Computed values

CdIn₂SiO₆ (R3, no. 146), +0.75% biaxial strain in the (0001) plane; DFT (r2SCAN); cell volume per atom 11.5 Å^3/atom